{"compound": "orthorhombic MnCoSi", "space_group": "Pnma", "system": "(010) surface, 5.4 Å film", "method": "DFT (LDA)", "magnetization M [Bohr magnetons per atom]": 1.22}